First-principles data

## Ga at the Σ9 (221)[1-10] symmetric tilt grain boundary in fcc Cu, substituting for Cu 2.2 Å from the boundary plane, one solute atom per 0.77 nm²
r2SCAN results
remark: this method missed its lab check
segregation energy from a substitutional site in bulk Cu (negative if bound): -0.04 eV